[r2SCAN+rVV10] bare bixbyite In2O3(111), ligand transfer O* + BBr3 → O-BBr2* + Br*, which hands Br to a top In atom (originally bonded to 5 O), 1.78 nm² cell (remark: the saddle covers only a later part of the step): Br-In separation at the saddle point (bond formed in the reaction) = 4.67 Å, B-O separation at the saddle point (bond formed in the reaction) = 1.35 Å, B-Br separation at the saddle point (bond broken in the reaction) = 2.76 Å, ω_imag at the TS, lower bound on its absolute value = 81 cm-1